We ran r2SCAN meta-GGA on BaSiTeO6 [P312] and found that its electronic permittivity is 3.17, its ionic permittivity is 6.25, its refractive index is 1.78, its birefringence is 0.095, its reflectance below the gap is 0.079 and its electronic polarisability is 12.6 Å³ per formula unit.
When orthorhombic Sr$_{2}$TmNbO$_{6}$ [Imm2] is calculated with HSE06 hybrid DFT, the electronic permittivity is 3.96, the refractive index is 1.99, the birefringence is 0.006, the reflectance below the gap is 0.110 and the electronic polarisability is 16.9 Å³ per formula unit.
We ran HSE06 hybrid DFT on triclinic NaFe$_{2}$(HPO$_{4}$)(PO$_{4}$) [P$\bar{1}$] and found that its electronic permittivity is 2.49, its refractive index is 1.58, its birefringence is 0.051, its reflectance below the gap is 0.050 and its electronic polarisability is 14.6 Å³ per formula unit.
We ran r2SCAN and r2SCAN+rVV10 on SrAg2SnSe4 [I222] and found that its electronic permittivity is 7.63, its ionic permittivity is 6.89, its refractive index is 2.76, its birefringence is 0.398, its reflectance below the gap is 0.219 and its electronic polarisability is 34.8 Å³ per formula unit.
We ran HSE06 hybrid DFT on rhombohedral barium titanium molybdenum oxide (Ba3TiMoO8) [R3m] and found that its electronic permittivity is 3.50, its refractive index is 1.87, its birefringence is 0.025, its reflectance below the gap is 0.092 and its electronic polarisability is 23.7 Å³ per formula unit.
We ran r2SCAN meta-GGA on ε-vanadium oxyphosphate [Cc] and found that its electronic permittivity is 4.25, its ionic permittivity is 7.92, its refractive index is 2.06, its birefringence is 0.163, its reflectance below the gap is 0.120 and its electronic polarisability is 10.2 Å³ per formula unit.
We ran HSE06 hybrid DFT on wurtzite-stannite Ag2ZnGeS4 and found that its electronic permittivity is 5.75, its refractive index is 2.40, its birefringence is 0.091, its reflectance below the gap is 0.169 and its electronic polarisability is 25.1 Å³ per formula unit.
When trigonal MgNiCoF$_{6}$ [P$\bar{3}$1c] is calculated with HSE06 hybrid DFT, the electronic permittivity is 2.29, the refractive index is 1.51, the birefringence is 0.024, the reflectance below the gap is 0.042 and the electronic polarisability is 7.10 Å³ per formula unit.
When S [P3221] is calculated with r2SCAN and r2SCAN+rVV10, the electronic permittivity is 5.49, the ionic permittivity is 0.06, the refractive index is 2.34, the birefringence is 0.895, the reflectance below the gap is 0.161 and the electronic polarisability is 3.41 Å³ per formula unit. When S (rhombic, Fddd) is measured, the size of the birefringence is 0.29 (at 589 nm). When S (α, orthorhombic, Fddd) is measured, the refractive index is 2.0377 (at 589 nm, orthorhombic).
We ran HSE06 hybrid DFT on rhombohedral Ca$_{3}$UO$_{6}$ (tricalcium uranate) [R$\bar{3}$] and found that its electronic permittivity is 3.37, its refractive index is 1.84, its birefringence is 0.029, its reflectance below the gap is 0.087 and its electronic polarisability is 16.1 Å³ per formula unit.
We ran r2SCAN+U and HSE06 on triclinic SrMn$_{2}$(P$_{2}$O$_{7}$)$_{2}$ [P$\bar{1}$] and found that its electronic permittivity is 2.99, its ionic permittivity is 5.30, its refractive index is 1.73, its birefringence is 0.112, its reflectance below the gap is 0.071 and its electronic polarisability is 24.5 Å³ per formula unit.
We ran r2SCAN meta-GGA on KBrF4 [I4/mcm] and found that its electronic permittivity is 2.26, its ionic permittivity is 3.29, its refractive index is 1.50, its birefringence is 0.093, its reflectance below the gap is 0.040 and its electronic polarisability is 7.44 Å³ per formula unit.
We ran HSE06 hybrid DFT on GaF3 [Cmcm] and found that its electronic permittivity is 1.97, its refractive index is 1.40, its birefringence is 0.009, its reflectance below the gap is 0.028 and its electronic polarisability is 3.15 Å³ per formula unit. Experimentally, GaF3 (R-3c) has a refractive index of 1.438 (at 589 nm).
When orthorhombic Cd$_{2}$SiO$_{4}$ (cadmium orthosilicate) [Fddd] is calculated with HSE06 hybrid DFT, the electronic permittivity is 3.47, the refractive index is 1.86, the birefringence is 0.066, the reflectance below the gap is 0.091 and the electronic polarisability is 9.44 Å³ per formula unit. When Cd2SiO4 (Fddd) is measured, the size of the birefringence is 0.014 (at 589 nm).
When monoclinic Mg$_{4}$Mo$_{2}$O$_{9}$ [C2/c] is calculated with r2SCAN+U and HSE06, the electronic permittivity is 4.06, the ionic permittivity is 10.2, the refractive index is 2.01, the birefringence is 0.073, the reflectance below the gap is 0.113 and the electronic polarisability is 19.2 Å³ per formula unit.
When Cu3CoF8 [P1] is calculated with r2SCAN+U and HSE06, the electronic permittivity is 2.34, the ionic permittivity is 4.09, the refractive index is 1.53, the birefringence is 0.083, the reflectance below the gap is 0.044 and the electronic polarisability is 11.5 Å³ per formula unit.